tetragonal HfNi2Si2 [I4/mmm], +0.5% uniaxial strain along [110]; SG4; atomic volume 13.3 Å³ per atom
tetragonal PtCu8 [I4/mmm]; OFR2; electronic DOS in a window of about ±0.2 eV centered on the Fermi energy 0.301 states/eV per atom